With r2SCAN meta-GGA, we obtain for a (202̄1)-oriented Sc₂AsSe surface in #194 a surface energy of 1.0 J/m².

Calculations on a (011)-oriented TlIn₂GaTe₄ surface in #23 with r2SCAN meta-GGA yield an ionization potential of 4.5 eV.

Calculations on MgNi3P2 in C2/m with r2SCAN, quasi-harmonic to first order yield a mean linear thermal expansion at 300 K by r2SCAN of 12.8 10⁻⁶/K, a mean linear thermal expansion from 300 to 1000 K by r2SCAN of 13.9 10⁻⁶/K, a mean Grüneisen parameter at 300 K by r2SCAN of 1.98 and a thermal pressure coefficient at 300 K by r2SCAN of 5.89 MPa/K.

Calculations on Mg₂Ni₂Sn in #71 with r2SCAN+rVV10 yield a bulk modulus of 92 GPa.

With r2SCAN meta-GGA, we obtain for ordered Sr₀.₂₅Ca₀.₇₅O in #65 a density of 3.86 g/cm³, an energy above competing phases of 29 meV/atom and a cohesive energy of 5.55 eV/atom.

With r2SCAN meta-GGA, we obtain for Ta₄BS₅ in #12 a least plasma energy over polarisations of 0.79 eV, a ratio of the second-greatest to the greatest of the three principal plasma energies of 0.37, a share of sunlight that a flat surface absorbs of 57 %, a transmittance of daylight through a film 200 nm thick of 0.00 %, a plasmonic quality −ε1/ε2 at 555 nm of 0.00 and a reflectance at 555 nm of 45 %.

Calculations on the (10-11) surface of SrRh6Si4 in P-6m2 with r2SCAN meta-GGA yield a surface energy of 1.9 J/m².

Calculations on a (303̄1)-oriented Zr₃Cu₄Si₂ surface in #189 with r2SCAN meta-GGA yield a surface energy of 2.1 J/m².